| compound | space group | case | functional | work function [eV] |
|---|---|---|---|---|
| Ag5Cu4 | P-3m1, no. 164 | (10-10) surface plane, 9.6 Å thick | GAM | 4.1 |
| Au2Sn | I4/mmm, no. 139 | (1 0 1) surface plane, 13.6 Å thick | r²SCAN+SOC | 4.4 |
| BaLaAu4 | - | thin (11-20)-oriented layer, ~7 Å thick, indexed on the ordered crystal's axes, outermost Au replaced by Ag | AM05 | 2.9 |
| Ru2Ni2Cu | I4/mmm, no. 139 | (1 1 0) surface plane, 5.5 Å thick | r2SCAN meta-GGA | 4.8 |